First-principles data

[r2SCAN] amorphous mixed oxide of indium, gallium and zinc in the atomic proportions 3:1:2, In atom (bonded to 6 O; 2.85 Å from the defect) at interstitial H (charge -1; as a hydroxyl; nearest metals Ga at 2.3 Å, Zn at 2.6 Å, In at 2.7 Å, Ga at 2.8 Å and In at 2.8 Å) (remark: not checked against measurements; a learned potential made the glass; it may ionize in a larger cell; metals trap two of the electrons, and in HSE06 such forms are almost never as stable as charge +1; without the cell's charged background, about 0.2 eV higher per unit of positive charge; with the core hole its sign may differ): initial-state In 1s binding-energy shift (relative to its element's mean in the defect-free film) = 0.06 eV, initial-state In 1s binding-energy shift (relative to the same atom without the defect) = -0.02 eV